Calculated properties

Within PBE0-D3(BJ)//ωB97X-D3(BJ), the gas-phase ion-pair formation e⁻ + triaz → CH3CHNNNCH(CH3)2⁺ + CH3⁻ + e⁻ (parent molecule: the neutral radical of the 1,3-diisopropyltriazenido ligand) (remark: not checked against measurements) is found to have a thermochemical threshold at 0 K of 9.29 eV. Within HSE06 ΔSCF on r2SCAN geometries, Ge on Si's site next to interstitial Na in diamond cubic Si (Fd-3m) (charge +1, atom: Ge with 4 Si at 2.35 to 2.48 Å and 1 Na at 2.51 Å, part of the defect) (remark: such values missed their lab check; one k-point can split like atoms by about 0.3 eV) is found to have a Ge 2p XPS chemical shift vs. Ge on the Si site (q = 0) of 0.52 eV. NMe3 adsorbed on amorphous Al2O3 with 7.2 OH per nm² (non-dissociative adsorption, θ = 0.90 nm⁻²) was studied in RPBE-D3//r2SCAN+rVV10 (remark: not checked against measurements; one small patch, and a learned potential made the glass; the surface is metastable, as it has a lower form), where its adsorbate binding energy Eb (more negative = stronger binding) equals -1.35 eV. the gas-phase reaction Mo(cod)(CO)4 → Mo(cod)(CO)3 + CO (cod: 1,5-cyclooctadiene) was studied in PBE0-D3(BJ), where its Mo-C internuclear distance to the outgoing ligand in the undissociated reactant equals 2.032 Å, its total Wiberg-Mayer bond order to the dissociating ligand equals 0.80, its relaxed force constant of the cleaved bond, before cleavage equals 221 N/m, its Bader fragment charge of the leaving ligand before dissociation equals -0.26 e and its De (frozen fragment geometries) equals 191 kJ mol⁻¹. one Ag atom replacing one Al atom 4.0 Å under the Al-terminated (110) face of Al3Ta was studied in RPBE on rescaled rev-vdW-DF2 geometries (remark: the same calculation in rev-vdW-DF2 missed its lab check on pure metals), where its reaction energy ΔE for host + Ag(s) → Ag-substituted host + Al(s) equals 1.32 eV. the gas-phase dissociative electron attachment e⁻ + BCl2(dmae) → BCl(dmae)⁻ (as loosely held pieces) + Cl (dmae: 2-dimethylaminoethoxo) was studied in ωB97M-V//ωB97X-D3(BJ) (remark: not checked against measurements), where its thermochemical threshold at 0 K equals 4.38 eV. Within PBEsol (partly with r2SCAN force constants) + T-matrix and Boltzmann transport, aluminum-site yttrium in zinc blende aluminium phosphide (uncharged) (remark: the same calculation in r2SCAN missed its lab check; from a small supercell, whose images affect the defect strongly) is found to have a defect concentration for a 10% reduction in lattice thermal conductivity at room temperature of 2.3e+18 per cm³ and a defect concentration for a 50% reduction in lattice thermal conductivity at room temperature of 6.5e+19 per cm³. gaseous MgF(OH) (name: fluoro(hydroxo)magnesium) was studied in binary-encounter-Bethe (BEB) theory on Hartree-Fock orbitals with an ωB97M-V threshold (remark: not checked against measurements), where its Maxwell-averaged electron ionisation rate coefficient ⟨σv⟩ at Te = 2 eV equals 7.7e-17 m³/s, its Maxwell-averaged electron ionisation rate coefficient ⟨σv⟩ at Te = 3 eV equals 7.4e-16 m³/s, its Maxwell-averaged electron ionisation rate coefficient ⟨σv⟩ at Te = 5 eV equals 5.5e-15 m³/s and its Maxwell-averaged electron ionisation rate coefficient ⟨σv⟩ at Te = 10 eV equals 3.1e-14 m³/s. the reaction step from Al(CH3)3* and RhCl3* to Al(CH3)3Cl* and RhCl2* on the Rh(111) facet was studied in optB88-vdW//rev-vdW-DF2 (remark: this method puts whole depositions too far uphill; a pose with a barely broken bond is lower), where its reaction energy with each species adsorbed separately equals 0.88 eV. Within LAK on r2SCAN geometries, an O atom (neighbours Ga at 1.82 Å (which has 3 O), Ga at 2.01 Å (5 O), In at 2.28 Å (6 O), Zn at 2.28 Å (4 O); 5.49 Å from the defect) at an O vacancy (charge +1; the missing O was bonded to 1 Ga and 3 Zn; nearest metals Zn at 2.1 Å, Zn at 2.2 Å, Zn at 2.5 Å, Ga at 2.5 Å and Ga at 3.1 Å) in a-In–Ga–Zn–O with cation ratio In:Ga:Zn = 1:3:6 (remark: a learned potential made the glass; this form is never the stable one in HSE06) is found to have a local s spin magnetization inside the PAW sphere of 0.003 electrons and a p-orbital spin population in the atom's PAW sphere of 0.062 electrons. Within PBEsol (partly with r2SCAN force constants) + T-matrix and Boltzmann transport, aluminum-site gallium in aluminium nitride (neutral defects, 1 × 10²⁰ cm⁻³, directionally averaged) (remark: the same calculation in r2SCAN missed its lab check) is found to have a κ_lat at room temperature with the defects modeled as pure mass disorder of 177 W/m-K and a κL (300 K, defect IFC perturbation only) of 301 W/m-K. the reaction TiHCpCl2* + H* → TiCpCl2* + H2* on Al-terminated γ-TiAl(110) was studied in harmonic transition-state theory on RPBE//rev-vdW-DF2 (remark: may include the slab's own magnetism; only an estimate, as no saddle converged), where its log10 of the forward reaction rate per site in s⁻¹ at unit coverages and 200 °C equals 2.5, its log10 of the forward reaction rate per site in s⁻¹ at unit coverages and 300 °C equals 4.3, its log10 of the forward reaction rate per site in s⁻¹ at unit coverages and 400 °C equals 5.7 and its log10 of the backward rate constant in site⁻¹ s⁻¹ at 300 °C and unit coverages equals 6.0. the reaction [Co(H2O)6]²⁺ + CH3O3S⁻ ⇌ [Co(CH3O3S)(H2O)5]⁺ + H2O in aqueous solution (ligand, in any protonation state: methanesulfonate) was studied in PBE0-D3(BJ)/SMD//B3LYP-D4 with 12 explicit outer waters (remark: the same calculation in ωB97M-V/SMD missed its lab check; the method's mean absolute error on like measurements is 2.2 log units), where its base-10 logarithm of the binding constant K at 25 °C equals 3.1. SiH3SiH2 dissociation into SiH3 and SiH2 on the Si-terminated (011) surface of MnP-type RhSi (lattice axes b < a < c) was studied in harmonic transition-state theory on optB88-vdW//rev-vdW-DF2 (remark: the same calculation in rev-vdW-DF2 missed its lab check on barriers; an adsorbate has partly split; the saddle has no imaginary mode on a rigid slab; the saddle is mainly another motion than the bond's breaking), where its 200 °C forward rate constant, log10(k/s⁻¹) equals 8.1, its 300 °C forward rate constant, log10(k/s⁻¹) equals 9.0 and its 400 °C forward rate constant, log10(k/s⁻¹) equals 9.5. Within HSE06 hybrid DFT, silicon-site osmium in α-quartz silicon dioxide (μ_tot(q = +1) = 1 μB, μ_tot(q = 0) = 0 μB) (remark: the spin is unsure; such values missed their lab check) is found to have a free-to-bound emission linewidth at 0 K (electron capture in charge state +1) of 0.56 eV and a FWHM at 0 K of the luminescence from hole capture by a centre of charge 0 of 0.58 eV. Within harmonic transition-state theory on rev-vdW-DF2, the splitting of adsorbed CHNH2 into adsorbed CNH2 and one hydrogen adatom on the silicon-terminated (210) face of HfSi (axis lengths b < c < a) (remark: this method missed its lab check on barriers) is found to have a 200 °C forward rate constant, log10(k/s⁻¹) of 2.8, a 300 °C forward rate constant, log10(k/s⁻¹) of 4.7, a 400 °C forward rate constant, log10(k/s⁻¹) of 5.9 and a log10 of the backward rate constant in site⁻¹ s⁻¹ at 300 °C and unit coverages of 7.6. Within transition-state theory on rev-vdW-DF2//r2SCAN+rVV10, (cyclopentadienyl)tris(dimethylamido)hafnium adsorbed on a full inhibitor layer of 3-hexyne (bound by hexyne + H* → C6H11*; 2.5 per nm²), less one molecule per cell, on a-HfO2 with an OH site density of 6.7 sites/nm² (1.19 nm² periodic slab, gas held at 10 Pa) (remark: not checked against measurements; one patch of a glass that a learned potential made; with estimated vibrations) is found to have a base-10 logarithm of the equilibrium fractional coverage of the intact adsorbate at 250 °C, without reactions of -6.7. Within transition-state theory on rev-vdW-DF2//r2SCAN+rVV10, (1,3-cyclohexadiene)(p-cymene)ruthenium adsorbed on a full inhibitor layer of acetic acid (bound by AcOH + NH2* → C2H3O2* + NH3; 4.3 per nm²) on amorphous Si3N4 with 4.3 NH2 and 4.3 NH per nm² (1.16 nm² cell) (remark: not checked against measurements; one patch of a glass that a learned potential made; the slab has a lower form; with estimated vibrations) is found to have an Arrhenius activation energy for molecular desorption (250 °C) of 0.74 eV, a log10 of the rate constant for non-dissociative desorption in s⁻¹ at 150 °C of 10.1, a log10 of the rate constant for non-dissociative desorption in s⁻¹ at 250 °C of 11.8 and a log10 of the rate constant for non-dissociative desorption in s⁻¹ at 350 °C of 13.0. the dissociation of adsorbed MoO2Br2 into adsorbed MoO2Br and Br on H-precovered Mo(110) (5.3 H atoms per nm²) (1.12 nm² of surface per periodic cell) was studied in harmonic transition-state theory on r2SCAN+rVV10//rev-vdW-DF2 (remark: the same calculation in rev-vdW-DF2 missed its lab check on clean surfaces' barriers; may be too fast, as any rise to the separated fragments isn't counted), where its log10 of the reactive sticking probability at 300 °C, assuming no blocking by the layer equals 0.0. Within r2SCAN meta-GGA, an O atom (bonded to 1 In and 2 Zn; 2.79 Å from the defect) at an O vacancy (charge 0; the missing O was bonded to 2 Ga and 1 Zn; nearest metals Ga at 2.1 Å, Ga at 2.4 Å, Zn at 2.6 Å, In at 3.6 Å and In at 3.6 Å) in amorphous InGaZnO4 with a low mass density of 4.75 g cm⁻³ (remark: not checked against measurements; a learned potential made the glass; with the core hole its sign may differ) is found to have an initial-state oxygen 1s core-electron binding energy minus its mean value in the film without defects of 0.01 eV and an O 1s binding energy shift in the initial-state approximation, relative to the same atom without the defect of 0.25 eV. perovskite SrHfO3 with 1 Mg for Hf and 1 O vacancy in 8 formula units (lowest arrangement found, stress-free, space group P1, pseudocubic axes a ≤ b ≤ c, single domain at 0 K and fixed strain) was studied in r2SCAN+rVV10 with PBEsol's Born charges and ε∞ (remark: this method missed its lab check), where its minimum eigenvalue of the total (electronic + ionic) dielectric tensor equals 20.9, its intermediate principal component of the diagonalized static dielectric tensor equals 25.4 and its static relative permittivity εr (maximum principal value) equals 28.5. the gas-phase dissociative electron attachment e⁻ + Mn(OH)(CO)3 → Mn(CO)3⁻ + OH was studied in PBE0-D3(BJ)//ωB97X-D3(BJ) (remark: not checked against measurements; the double hybrid and the other functionals disagree; a ground state's spin is unsure), where its thermochemical threshold at 0 K equals 2.54 eV. CH3C(C)CHC(C)CH3* on O-precovered Ru(0001), 3.9 O nm⁻² (1.02 nm² of surface per periodic cell) was studied in r2SCAN+rVV10//rev-vdW-DF2 (remark: the same calculation in rev-vdW-DF2 missed its lab check on clean surfaces), where its energy of formation from CH4(g) and H2(g) equals 6.11 eV and its ΔE_ads relative to the clean surface (positive = weaker adsorption) equals 0.87 eV. the (321) twin boundary in θ-CuAl2 was studied in r2SCAN meta-GGA, where its largest cavity radius, center to nearest nucleus equals 2.05 Å. Within ωB97M-V/C-PCM//B3LYP-D4, the aqueous cleavage of the Ti-N bond of Ti(OOH)(OH)2-NHTi(OH)3 (a cluster model of titanium nitride in peroxide) by F⁻ (3 further explicit waters, etchant at 1 mol/L, a path on which the metal first binds the new group) (remark: this method missed its lab check; the metal has fewer neighbors than in many solids, so may react far more easily than its film; the metal may hold too few waters; ωB97M-V's barriers on metals are below measured ones; forms with a further bridge, which can be much lower, were left out) is found to have a Δ‡G at 25 °C (greatest increase from the reactants or any preceding local minimum) of 25.9 kJ mol⁻¹ and a log10 of the pseudo-first-order Eyring rate constant per bond in s⁻¹ at 25 °C and 1 mol/L etchant of 8.3. Within r2SCAN+rVV10//rev-vdW-DF2, O3(a) → O2(a) + O(a) on the Ir(211) facet (remark: the same calculation in rev-vdW-DF2 missed its lab check; it probably has a faster way to split; no saddle, as the path falls straight to the products) is found to have a maximum energy along the proposed reaction path, relative to the gas-phase reactant of -3.92 eV. the gas-phase dissociative electron attachment e⁻ + RuS → Ru + S⁻ was studied in PBE0-D3(BJ)//ωB97X-D3(BJ) (remark: not checked against measurements; an atom's spin-orbit lowering may be too small), where its thermochemical threshold at 0 K equals 1.94 eV. Within optB88-vdW//r2SCAN+rVV10, the reaction Hf(MeCp)2Me(OMe) → Hf(MeCp)2(OMe)* + Me* (Hf(MeCp)2Me(OMe) = methoxo(methyl)bis(methylcyclopentadienyl)hafnium) at a full inhibitor layer of butanal (bound by butanal → C4H7O* + ½ H2; 4.0 per nm²), less one molecule per cell, on bare tungsten(110) (cell footprint 1.48 nm²) (remark: not checked against measurements; from a constrained structure, not a true saddle; the inhibitors move aside, over an unknown barrier) is found to have an ETS relative to the separated reactants of 2.06 eV, an activation barrier from the adsorbed state of 3.37 eV and a change in transition-state energy due to the inhibitor (inhibited − uninhibited, most favorable site on each) of 4.47 eV. solid Ga(dmap)2Cl (molecular crystal, space group P-1, Z = 2 in the primitive cell) was studied in PBE0-D4//rev-vdW-DF2 (remark: the same calculation in rev-vdW-DF2 missed its lab check on differences between like compounds), where its ΔE_sub (static, no vibrations) equals 102.8 kJ mol⁻¹, its enthalpy of sublimation at 298 K equals 98.3 kJ mol⁻¹ and its D4 dispersion correction to the static sublimation energy equals 102.9 kJ mol⁻¹. Within scalar-relativistic Hartree-Fock, the isolated neutral Mo–Au diatomic system (lowest state found, E(AB) − E(A) − E(B)) (remark: not checked against measurements) is found to have an interaction energy ΔE_int at 1.4 Å of 46.43 eV, an interaction energy ΔE_int at 1.5 Å of 31.76 eV, an interaction energy ΔE_int at 1.6 Å of 21.55 eV, an interaction energy ΔE_int at 1.8 Å of 9.788 eV, an interaction energy ΔE_int at 2 Å of 4.141 eV and an interaction energy ΔE_int at 2.2 Å of 1.356 eV. Within RPBE, Zn at the Σ9 (221)[1-10] symmetric tilt grain boundary in fcc Cu (one solute atom per 0.77 nm²) (remark: only its sign in r2SCAN was checked against measurements) is found to have an effect of solute on work of separation, per solute atom, Rice-Wang (positive = cohesion-enhancing, negative = embrittling), ground-state solute site on either fracture surface of -0.19 eV. the aqueous conversion of [In(CHN4)(H2O)5]²⁺ (octahedral, singlet, ligand bound by 1 ring N) to [In(CHN4)(H2O)6]²⁺ (pentagonal bipyramidal, singlet, ligand bound by 1 ring N) (balanced by liquid water; ligand, in any protonation state: tetrazolate) was studied in ωB97M-V/SMD//B3LYP-D4 with 12 explicit outer waters and a learned potential's vibrations (remark: not checked against measurements; unsure by about 10 kJ/mol), where its standard Gibbs energy change (ΔG°, 25 °C) equals 28.0 kJ mol⁻¹.